Simulation summary

## tetragonal Zn<sub>6</sub>S<sub>5</sub> in I-4m2
a fit to the RPA's screening (on r²SCAN's bands) results
inverse range of the screening: 1.24 Å⁻¹

## BaGd3Pt4 in Pmmn
BEEF-vdW results
remark: the magnetic order is undecided
magnetic moment: 2.68 μB per atom

## Pd9B in P-31m
r²SCAN results
formation energy: -0.13 eV per atom

## solid solution of 39% Si in Ge grown at 900 °C and containing 10^19.9 Ga dopant atoms per cm³
HSE (25% exact exchange in Si, 33% in Ge) defect energies in mass action results
log10 of the holes per cm³: 19.90
log10 of the solubility per cm³: 20.42
supersaturation: -0.286 eV

## crystal of GaAs grown at anion share 0.5 and a temperature of 1000 °C, with zinc doping of 10^19.3 per cm³
r²SCAN results
remark: in holes, at the solubility limit
log10 of the doping limit per cm³: 20.75

## tetragonal Li<sub>3</sub>Mg<sub>2</sub>BiTe<sub>2</sub> in I-4m2
r²SCAN results
computed band gap: 2.05 eV

## orthorhombic NaTaMoO<sub>6</sub> in Ima2
r²SCAN+U results
volume: 15.6 Å³ per atom

## cubic ordered Mg<sub>0.5</sub>Cd<sub>0.5</sub>Pt<sub>3</sub> in Fm-3m, (110) slab
GGA-PBE results
work function: 4.79 eV

## tetragonal LuMg<sub>2</sub> in I4/mmm
r²SCAN results
formation energy: -0.03 eV per atom

## delafossite AgRhO<sub>2</sub> in R-3m
r²SCAN+rVV10 results
density: 8.00 g/cm³
energy above competing phases: 10 meV/atom
cohesive energy: 4.41 eV/atom

## CsNO2 in P21/c
HSE06 results
computed band gap: 4.17 eV

## Nd3CuAl5 in P-3m1
r²SCAN results
formation energy: -0.50 eV per atom